Computed values

At the r2SCAN level, Y3ZrO (Pm-3m) shows a compression modulus of 77 GPa.